{"formula": "the reaction Zr(CH3O)* → Zr* + CH3O* on Al-terminated D023-ZrAl3(110)", "xc": "rev-vdW-DF2", "remark": "this method missed its lab check", "E_TS − E_IS, with the adsorbed reactant as initial state [eV]": 1.38}
{"formula": "low-cristobalite SiO₂(101) (single-silanol coverage: 4.9 nm⁻²)", "case": "band of the bend of OH bonded to Ru and Si (mixed with the rock of CH3 bonded to C; one mode per cell) at the reacting site after the step O-H* + Ru(EtCp)(dmpd) → O-Ru(dmpd)* + EtCpH (dmpd = 2,4-dimethylpentadienyl), lateral cell size 1.6 nm²", "xc": "GGA-PBEsol", "remark": "not checked against measurements; the product may have lower forms", "absolute IR intensity A per cell (E-field perpendicular to the surface) [km/mol]": 1.3}
{"formula": "3.3 O atoms nm⁻² on initially bare Si₀.₅Ge₀.₅(100) with p(2×2) buckled dimers", "case": "reaction O(g) → O(surface), lateral cell area of 1.23 nm²", "xc": "RPBE//r2SCAN+rVV10", "remark": "r2SCAN+rVV10 missed its lab check on metals; a rebuilt layer, which a real surface needn't reach; one random arrangement of the alloy", "cumulative average reaction energy up to this coverage, starting from zero [eV]": -6.18}
{"formula": "excess fluorine atom in a-Ru₇₂B₂₈", "case": "one cell, lowest-energy site, 5 × Ru at 2.16, 2.23, 2.31, 2.37, 2.58 Å", "xc": "r²SCAN", "remark": "a most stable site has a host atom moved to another place, and a lower one may have been missed; a learned potential made the glass", "Bader charge on F [e]": -0.71, "partial atomic volume Ω_F (rough estimate) [Å^3]": 11.5, "largest shift in a host atom's position (one boron atom) [Å]": 2.70}
{"formula": "monoclinic HfO2", "sg": "P21/c", "case": "S on O's site next to Ti on Hf's site, charge -2, spin 1, on the O site with 3 Hf at a mean 2.08 Å, about C1 symmetry, nucleus: O with 3 Hf at 2.09 to 2.21 Å and 1 Ti at 2.16 Å, 2.16 Å from the atom with the most spin", "xc": "r2SCAN on HSE06 geometries", "¹⁷O quadrupole coupling constant [MHz]": 0.32, "Voronoi atomic spin population ρ [electrons]": 0.049}
{"formula": "GaAs", "case": "N_As-Hᵢ complex, charge 0, spin 1/2, about C3v symmetry, nucleus: Ga with 4 As at 2.44 to 2.45 Å, 3.9 Å from the atom with the most spin, mean of 3 alike", "xc": "r2SCAN on HSE06 geometries", "remark": "the isotropic part lacks core polarization; in a test radical the isotropic part was over 25% off the all-electron value", "⁶⁹Ga isotropic hyperfine coupling [MHz]": 126, "b(⁶⁹Ga) (axial hf term, A∥ = a + 2b) [MHz]": 6.06}
{"formula": "the gas-phase reaction InH2(SiH3) → InH + SiH4", "xc": "PBE0-D3(BJ)", "remark": "not checked against measurements", "reaction entropy ΔS_r (298 K, 1 bar) [J/(mol K)]": 95}
{"formula": "Ca/Ti co-substituted wurtzite GaN with cation-site fractions of 8.33% Ca and 8.33% Ti", "case": "(0001) film, -2% biaxial strain, Ga₄₀Ca₄Ti₄N₄₈ SQS cell, homogeneous polarization switching via the h-BN-like structure", "xc": "r²SCAN", "remark": "the same calculation in r2SCAN+rVV10 missed its lab check; real films switch at far lower fields", "theoretical intrinsic coercivity from the steepest slope of the polarization-reversal path, forward [MV/cm]": 43.5, "E_c (intrinsic, max. path slope, backward) [MV/cm]": 44.4}
{"formula": "Cu", "sg": "Fm-3m", "case": "solute Ge on the (111) surface, unreconstructed, with the B step (close-packed, with a triangular microfacet), on the vicinal (332) surface with terraces 11.7 Å wide, one Ge per 7.6 Å of step, with Ge attached to the step as an adatom", "xc": "GGA-PBEsol", "height relative to the unrelaxed step edge [Å]": -0.13, "lateral position relative to the bulk-terminated step edge (lower-terrace side positive) [Å]": 2.05, "d_min(Ge-Cu) [Å]": 2.45}
{"formula": "HCOOH* dissociation to HCOO* + H* on O/Mo(110) with 6.2 O atoms/nm²", "case": "simulation cell of 1.12 nm² in the surface plane", "xc": "harmonic transition-state theory on RPBE//rev-vdW-DF2", "remark": "the barrier may be too high, as the path starts above the reactants' lowest state", "log10(k_rev/s⁻¹) at 300 °C, per site at unit coverages": 2.3}
{"formula": "amorphous phase of Ga₂O₃", "case": "reaction Ga-O + HF → Ga-F + H-O of one molecule with one Ga-O bond, for one representative 1.84 Å Ga–O bond, attacked Ga coordinated by 5 O, leaving O by 3 Ga, at 99° and 129° to the breaking bond", "xc": "r2SCAN+rVV10", "remark": "barely checked against measurements; a learned potential made the glass; other bonds change too; probably about 0.2 eV too low, to judge by coupled cluster on molecules; the search is unsure in glasses with a metal; the attacked bond doesn't fully break", "transition-state energy relative to the gas-phase molecule and pristine glass [eV]": 0.62, "barrier height from the molecule's lowest-energy configuration adjacent to the bond [eV]": 1.42}
{"formula": "A-type La₂O₃", "case": "Zr_La-Oᵢ complex, charge +2, spin 1/2, about C1 symmetry, nucleus: Zr with 6 O at 2.05 to 2.33 Å, part of the defect, 2.33 Å from the atom with the most spin", "xc": "DD-PBE0 on HSE06 geometries", "remark": "the isotropic part is numerically unsure by about 3 MHz; the isotropic part lacks core polarization", "isotropic hyperfine parameter a for zirconium-91 [MHz]": 8.72}
{"formula": "Al₃Ru₂", "sg": "I4/mmm", "case": "scandium diffusion via vacancies, Ru-site substitutional–vacancy pair, vacancy also on the Ru site", "xc": "PBEsol on r2SCAN geometries", "remark": "not checked against measurements; a structure wasn't relaxed in its final electronic state", "E_b(solute–vacancy), with E_b > 0 for attraction [eV]": 0.35}
{"formula": "solid Cr(tBu-amd)2(C5H7N2) (C5H7N2 has SMILES Cc1cc(C)[n-]n1)", "case": "molecular crystal, space group P21/c, 4 formula units per primitive cell", "xc": "rev-vdW-DF2", "average chromium–nitrogen bond length [Å]": 2.040, "min. intermol. H-H dist. [Å]": 2.23, "shortest intermolecular C···H distance [Å]": 2.86, "min. intermol. C-C dist. [Å]": 3.59}
{"formula": "N on the Si site near the interface of SiO₂ on Si(001)", "case": "Δz = 2.9 Å into Si from interface 2, site with coordination 4 (all Si)", "xc": "HSE06", "remark": "one site in one model", "spin-only total magnetic moment of the supercell, charge state 0 [μ_B]": 1, "closest-neighbor bond length of the N atom, to Si, charge state 0 [Å]": 1.822, "intrinsic atomic orbital charge, N atom, q = 0 [e]": -0.96, "Hirshfeld spin population of the most spin-polarized atom, Si, charge state 0 [μ_B]": 0.50}
{"formula": "bilayer of a-HfO₂ on top of a-Al₂O₃", "case": "Hf atom (bonded to 6 O at 2.07 to 2.37 Å; 2.5 Å from the defect's centre; 3.5 Å into the amorphous HfO2 from the interface) at an O vacancy (charge -2; spin moment 2 μB; 5.1 Å into the amorphous HfO2 from the interface) in a stack", "xc": "PBEsol ΔSCF on HSE06 geometries", "remark": "atoms' shifts narrowly missed their lab check; one small model of the interface; the mean of any spin-split line; includes a wider rearrangement of the stack; the frozen core made Hf's shifts 21% too large in test molecules", "Hf 4f chemical shift relative to the same atom in the absence of the defect [eV]": -1.69}
{"formula": "Zn substituting for Hf near the a-HfO₂/a-InGa₃Zn₂O₈ interface", "case": "site in the amorphous HfO₂ film, 5.6 Å off interface 2, CN = 7 (O)", "xc": "TASK", "remark": "one site in one model; a metastable level in HSE06; the glass itself may hold the carrier; includes a wider rearrangement of the stack; not converged with the cell's size; the same calculation in HSE06 missed its lab check", "thermodynamic charge-state transition energy (-1/-2) measured from the valence band top of amorphous InGa₃Zn₂O₈ [eV]": 0.26}
{"formula": "non-crystalline Ga-Zn oxide of metal composition Ga:Zn = 1:1", "case": "Zn atom (bonded to 4 O; to 3 O without the defect; 3.94 Å from the defect) at an O vacancy with one H 3.9 Å away (charge -1; as H on metal; the missing O was bonded to 3 Ga; the metals nearest to the vacant site are Ga at 1.3 Å, Ga at 1.5 Å, Zn at 1.8 Å, Zn at 3.2 Å and Zn at 3.3 Å)", "xc": "LAK on r2SCAN geometries", "remark": "such values missed their lab check; a learned potential made the glass; metals trap two of the electrons", "⁶⁷Zn quadrupole coupling constant (C_Q) [MHz]": 32.2}
{"formula": "amorphous In-Ga-Zn-O (In:Ga:Zn = 1:4:1)", "case": "O atom (neighbours Ga at 1.81 Å (which has 4 O), Zn at 1.88 Å (4 O), Zn at 2.05 Å (4 O); 2.63 Å from the defect) at an O vacancy (charge +2; the missing O was bonded to 2 In and 1 Ga; nearest metals In at 2.3 Å, Ga at 2.7 Å, In at 2.8 Å, Ga at 3.1 Å and Ga at 3.3 Å), 1 eV line broadening, absolute energy scale set by the measured peak of ZnO", "xc": "r2SCAN with a full core hole", "remark": "not checked against measurements; a learned potential made the glass", "O K-edge σ_abs at peak 1 of 4 [Mb]": 1.04, "O K-edge XANES peak height (absolute cross section, 2nd of 4 peaks) [Mb]": 0.84, "σ_peak (O K-edge XAS, peak 3 of 4) [Mb]": 0.44, "photoabsorption cross-section σ at O K-edge peak 4 of 4 [Mb]": 0.48}
{"formula": "unsupported 6-cation-layer ZrO₂ (101) slab cleaved from the tetragonal P42/nmc phase", "case": "indexed on a 3.6 × 3.6 × 5.2 Å cell, with 2 H2O taken up on each face, doped with 1 Ge for Zr per 45 Å² cell, dopants in the second cation layer", "xc": "r2SCAN+rVV10", "remark": "not checked against measurements", "Ge solution energy with rutile GeO₂ as reactant and monoclinic ZrO₂ as product [eV per Ge]": 0.104}
{"formula": "ZnO", "case": "point defect Re_Zn, μ_tot(q = +4) = 1 μB, μ_tot(q = +3) = 2 μB", "xc": "r²SCAN", "remark": "an unsure charge correction; one charge would lose its carrier to a band; from an extrapolated curve; such barriers missed their lab check, and real ones can be far lower", "classical barrier for electron capture at charge state +4 (configuration-coordinate diagram) [eV]": 0.26, "Marcus barrier for electron capture in charge state +4 [eV]": 0.34, "non-radiative hole-capture barrier by Marcus theory, starting from charge state +3 [eV]": 0.59}
{"formula": "hydroxylated α-Al₂O₃(0001) (15.3 bridging OH/nm²)", "case": "N atom (bonded to 2 C and In; accepting an H bond from O; one of 3 alike) of intact adsorbed In(NMe2)3, surface coverage 0.73 nm⁻²", "xc": "HSE06 ΔSCF on r2SCAN+rVV10 geometries", "remark": "not checked against measurements", "core-level N 1s binding-energy shift (relative to N bonded to 2 C and In in gaseous In(NMe2)3) [eV]": -0.93}
{"formula": "zirconium interstitial in hydrogenated SiCN glass, 39 at.% hydrogen", "case": "defect charge 0, ensemble average over cells", "xc": "r²SCAN", "remark": "not checked against measurements; the glass is a bond-switching model; a lower path may be missing", "effective migration barrier over 10 Å, measured from the lowest site [eV]": 5.35}
{"formula": "diamond-cubic Ge", "sg": "Fd-3m", "case": "Si on Ge's site next to interstitial H, at the measured lattice, charge 0, spin 1/2, about C3v symmetry, nucleus: Ge with 4 Ge at 2.44 to 2.45 Å, 5.91 Å from the atom with the most spin, mean of 3 alike", "xc": "HSE06", "remark": "this charge is never the stable one; probably depends on the cell's size; the isotropic part lacks core polarization", "isotropic ⁷³Ge hyperfine constant [MHz]": -20.6, "anisotropic ⁷³Ge hyperfine coupling constant b (A∥ = a + 2b) [MHz]": -0.61}
{"formula": "HfZrO4", "sg": "Pc", "case": "Ag on Hf's site, polar orthorhombic phase, Hf and Zr in alternate (001) planes, charge +1, spin 1, about C1 symmetry, nucleus: Ag with 5 O at 1.98 to 2.52 Å, part of the defect, 2.52 Å from the atom with the most spin", "xc": "r2SCAN on HSE06 geometries", "remark": "transition-metal guests' couplings missed their lab check; a lower, rearranged state exists; the orbital term is left out, and may be large", "anisotropic ¹⁰⁷Ag hyperfine constant b (A_∥ = a + 2b) [MHz]": -3.22}
{"formula": "amorphous In-Ga oxide (In:Ga = 1:2)", "case": "O atom (bonded to 3 In and 1 Ga; 3.66 Å from the defect) at an O vacancy holding two H (charge 0; as two H on metals; the missing O was bonded to 3 Ga; nearest metals Ga at 1.9 Å, Ga at 2.3 Å, Ga at 2.4 Å, Ga at 2.9 Å and Ga at 3.0 Å)", "xc": "HSE06 on r2SCAN geometries", "remark": "such values missed their lab check; a learned potential made the glass", "C_Q(¹⁷O) [MHz]": 1.71}
{"formula": "bixbyite In₂O₃", "case": "point defect C_O, charge +3, spin 1/2, about C1 symmetry, nucleus: In with 3 O at 2.01 to 2.32 Å and 1 C at 2.12 Å, with the most spin", "xc": "HSE06", "remark": "this charge is never the stable one; the isotropic part lacks core polarization", "principal ¹¹⁵In hyperfine coupling constant of smallest magnitude [MHz]": 1175, "A(¹¹⁵In) principal value (second largest in magnitude) [MHz]": 1180, "largest-magnitude principal value of the ¹¹⁵In hyperfine tensor [MHz]": 1425}
{"formula": "monoclinic ZrO₂", "sg": "P2₁/c", "case": "Al_Zr-C_O complex, q = +1, 3-coordinate O site, point group C1", "xc": "r²SCAN", "average distance between the defect C atom and 2 neighboring O atoms [Å]": 1.461, "average distance between the defect Al atom and 2 neighboring O atoms [Å]": 1.868, "total spin moment m_spin [μ_B]": 0}
{"formula": "Si₃H₈* → SiH₃SiH₂* + SiH₃* on silicon-terminated tetragonal MoSi₂(112) with 4.0 preadsorbed N(CH₃)₂/nm²", "case": "simulation cell of 1.24 nm² in the surface plane", "xc": "RPBE//rev-vdW-DF2", "remark": "not checked against measurements; an adsorbed state may be short-lived", "surface reaction energy ΔE, each adsorbate in its own cell [eV]": 0.76}
{"formula": "TiN", "sg": "Fm3̄m", "case": "randomly distributed W_Ti substitutional defects, 6% of Ti sites, equivalent to 2.9 per 100 total lattice sites, no thermal vibrations, isotropic average", "xc": "LDA + Kubo-Greenwood on PBEsol geometries", "ρ_res [μΩ·cm]": 10.4, "residual resistivity per unit defect concentration [μΩ cm per % of sites]": 3.6}
{"formula": "AlOs", "sg": "Pm3̄m", "case": "hafnium diffusion via vacancies, Al-substitutional, in a pair with V_Al, rich limits at Δμ_i = 0 or zero vacancy formation energy, whichever is reached first, without other compounds", "xc": "optB86b-vdW on r2SCAN geometries", "remark": "the same calculation in r2SCAN missed its lab check; diffusion in real samples may be far faster", "E_a for diffusion, equilibrium c_v, Os-rich [eV]": 6.18, "E_a for diffusion, equilibrium c_v, Al-rich [eV]": 6.91}
{"formula": "cleavage of the Si–O bond by aqueous HF₂⁻ in the Si(GeH₃)₃-OH cluster model of SiGe", "case": "3 additional explicit H₂O, etchant at 1 mol L⁻¹, associative reaction path", "xc": "ωB97M-V/C-PCM//B3LYP-D4", "remark": "this method missed its lab check", "Gibbs free energy of activation ΔG‡ at 25 °C for the greatest climb from the reactants or any previously reached minimum [kJ mol⁻¹]": 53.5, "log10 of the reaction rate per bond in 1/s from the Eyring equation at 25 °C with 1 M etchant": 3.4}